Computed values

A neutral palladium monovacancy (site 2 of 5) in VPd₁₄Ga (No. 123) (32-atom supercell, referenced to the pure elements) was studied in r2SCAN, where its formation energy equals 1.09 eV. Within OFR2, Pd substituting for Sn in 1T-SnSe2 (P-3m1) (1 in 9) (remark: doubtful: it includes the strain energy of another functional's geometry) is found to have a substitution energy of 0.17 eV. Niobium on the tantalum site in TaCo₃ (No. 139) (1 out of 8) was studied in PBEsol, where its density of states within about 0.4 eV of the Fermi level equals 1.216 states/eV per atom, its spin polarisation near the Fermi level equals -27.81 %, its net spin moment of the cell equals 16.03 μB and its largest spin moment on one atom equals 0.907 μB. Nickel on the platinum site in a sheet of PtPdTe₃S (1 out of 4) was studied in rVV10, where its density of states within about 0.4 eV of the Fermi level equals 0.508 states/eV per atom. Germanium on the arsenic site (next to 1 Al and 3 Ga) in GaAl₂As₃ (No. 156) (1 out of 12) was studied in AM05 (remark: doubtful), where its net spin moment of the cell equals 0.002 μB and its largest spin moment on one atom equals 0.000 μB. The (11-20) surface of RbWCl6 (R-3m) (14.2 Å film) was studied in PBEsol, where its density of states within about 0.2 eV of the Fermi level equals 1.375 states/eV per atom. Within PBEsol, Nb₂GaC (No. 166) is found to have a density of states within about 0.2 eV of the Fermi level of 0.437 states/eV per atom and a mean Fermi velocity of 4.884 10⁵ m/s. Within mBEEF, Mg substituting for Nb in LiNbO2 (P63/mmc) (1 in 8) (remark: doubtful: it includes the strain energy of another functional's geometry) is found to have a substitution energy of 1.69 eV. Within PET-OMAD-S (machine-learned potential), a neutral silicon monovacancy in PdAl₄Si (No. 141) (48-atom supercell, referenced to the pure elements) is found to have a formation energy of 1.05 eV. A thin film exposing the (100) face of RuCuAl₄ (thickness t ≈ 12 Å) was studied in HISS, where its computed band gap equals 0.00 eV. Nb substituting for Ta in TaWS4 (Pmmn) (1 in 4) was studied in r²SCAN+D3(BJ), where its lattice constant a equals 3.251 Å, its lattice constant b equals 12.23 Å, its lattice constant c equals 5.641 Å, its mean distance from the doped site to its 6 nearest neighbours equals 2.455 Å and its change in volume per atom equals 0.025 %. Within r²SCAN+rVV10, Ru substituting for Ag in AgAlTe2 (I-42d) (1 in 8) is found to have a net spin moment of the cell of 3 μB and a largest spin moment on one atom of 2.107 μB. The (101̄0) face of Ti₆In₂O (No. 164) (slab thickness = 15.2 Å) was studied in HSE06, where its computed band gap equals 0.00 eV. The (100) surface of BaPt2Zn2 (I4/mmm) (8.6 Å film) was studied in r²SCAN+SOC, where its work function equals 3.42 eV. Within PBEsol, arsenic on the nitrogen site in Ti₃InN (No. 65) (1 out of 6) is found to have a density of states within about 0.4 eV of the Fermi level of 0.691 states/eV per atom. A neutral titanium monovacancy in TiTaMo₄ (No. 65) (simulation box of 36 atoms) was studied in HSE06, where its density of states within about 0.4 eV of the Fermi level equals 0.587 states/eV per atom.